Computed values

1. Sr2Se3 [I41md], at 4 GPa: LDA (remark: without LO-TO splitting) highest phonon wavenumber at q = 0 (without LO–TO splitting) 220 cm⁻¹
2. ZrSi2-type hafnium disilicide, at p = 16 GPa: MACE-MPA-0 (machine-learned potential) (remark: without LO-TO splitting) highest phonon wavenumber at q = 0 (without LO–TO splitting) 468 cm⁻¹
3. monoclinic AuGeTe4 [C2/m, no. 12], biaxial ε_∥ = -2.4%, (010) plane: MACE-MPA-0 (machine-learned potential) (remark: without LO-TO splitting) highest phonon wavenumber at q = 0 (without LO–TO splitting) 142 cm⁻¹
4. orthorhombic ordered Sn0.375Si0.125Ge0.5 [Amm2, no. 38], biaxial ε_∥ = +1%, (100) plane: MACE-MPA-0 (machine-learned potential) (remark: without LO-TO splitting) highest phonon wavenumber at q = 0 (without LO–TO splitting) 294 cm⁻¹